Formula, Space group, Theory, Remark, Energy of mixing from BaNiGa2 and BaCoGa2 in the Cmcm structure [meV/atom]
Ba4CoNi3Ga8, No. 8, DFT-HSE06, doubtful: it includes the strain energy of another functional's geometry, -0.788